Calculated properties

Task: estimate the DFT (PBEsol) result for Mo2PtNi in I4/mmm, no. 139.
Answer: bulk modulus 281 GPa

Task: estimate the DFT (PBEsol) result for Sr2YNbO6 in C2/m.
Answer: bulk modulus 147 GPa

Q: What does PET-OMAD-S (machine-learned potential) give for RhIn2 in Fm-3m, no. 225?
A: The bulk modulus is 101 GPa.

Q: What does DFT (PBEsol) give for CaMg2Au2 in I4/mmm, no. 139?
A: The bulk modulus is 62 GPa.

Task: estimate the DFT (PBEsol) result for BeCdHgSe3 in Cm, no. 8.
Answer: bulk modulus 58 GPa

Q: What does DFT (PBEsol) give for SnCo3Ge2 in P6/mmm, no. 191?
A: The bulk modulus is 171 GPa.

Task: estimate the DFT (PBEsol) result for AgCu2Sn4 in R-3m, no. 166.
Answer: bulk modulus 79 GPa

Q: What does DFT (PBEsol) give for ScInAl2N4 in P2/m, no. 10?
A: The bulk modulus is 223 GPa.

Task: estimate the DFT (PBEsol) result for NaGaSn in P63/mmc.
Answer: bulk modulus 26 GPa

Task: estimate the DFT (PBEsol) result for SrAl2TiO6 in R-3.
Answer: bulk modulus 122 GPa

Q: What does DFT (PBEsol) give for Hf2Mo2CN2 in Imm2?
A: The bulk modulus is 268 GPa.

Task: estimate the DFT (LDA) result for Mg4TeSe3 in P-43m, no. 215.
Answer: bulk modulus 48 GPa

Q: What does DFT (PBEsol) give for TiW2NbC4 in Pmm2, no. 25?
A: The bulk modulus is 343 GPa.

Q: What does PET-OMAD-S+D3(BJ) (machine-learned potential) give for In4NPAs2 in I-4, no. 82?
A: The bulk modulus is 75 GPa.

Task: estimate the DFT (PBEsol) result for CaGeTe2 in Pm.
Answer: bulk modulus 36 GPa

Q: What does PET-OMat-S (machine-learned potential) give for Ag2CuIn in Imm2 (remark: doubtful)?
A: The bulk modulus is 86 GPa.

Q: What does DFT (PBEsol) give for TaTi5C3N3 in P4mm?
A: The bulk modulus is 295 GPa.

Q: What does DFT (r2SCAN) give for W3Ge4 in I4/mmm?
A: The bulk modulus is 207 GPa.

Task: estimate the hybrid DFT (HSE06) result for VMoIrCu in Pmmm, no. 47.
Answer: bulk modulus 264 GPa

Task: estimate the PET-OMat-S (machine-learned potential) result for Tb2Mn3CoSi4 in C222, no. 21.
Answer: bulk modulus 127 GPa

Task: estimate the GFN1-xTB (tight binding) result for Al4NP2As in P-4m2, no. 115.
Answer: bulk modulus 73 GPa

Q: What does DFT (PBEsol) give for CsCl3 in R-3m, no. 166?
A: The bulk modulus is 12 GPa.

Task: estimate the GFN1-xTB (tight binding) result for SnSi2Ge3 in I-4m2, no. 119.
Answer: bulk modulus 73 GPa

Q: What does PET-OMat-S (machine-learned potential) give for Cu2Al7 in P-31m, no. 162?
A: The bulk modulus is 96 GPa.

Task: estimate the DFT (PBEsol) result for Cu3AsSe4 in P-43m, no. 215.
Answer: bulk modulus 73 GPa

Task: estimate the DFT (PBEsol) result for KNaSn2Cl6 in R3, no. 146.
Answer: bulk modulus 13 GPa

Task: estimate the DFT (PBEsol) result for Hf4InGaO2 in P-6m2, no. 187.
Answer: bulk modulus 156 GPa

Q: What does DFT (PBEsol) give for Ba4In2AlGaO10 in Imm2, no. 44?
A: The bulk modulus is 110 GPa.

Q: What does DFT (PBEsol) give for AgCuZnAl in F-43m, no. 216?
A: The bulk modulus is 124 GPa.

Task: estimate the DFT (PBEsol) result for LaTlS2 in R-3m, no. 166.
Answer: bulk modulus 46 GPa

Q: What does PET-OMat-S (machine-learned potential) give for La6As2Se3S in C2, no. 5?
A: The bulk modulus is 67 GPa.

Q: What does SevenNet-0 (machine-learned potential) give for YIn2ScO6 in P1, no. 1?
A: The bulk modulus is 144 GPa.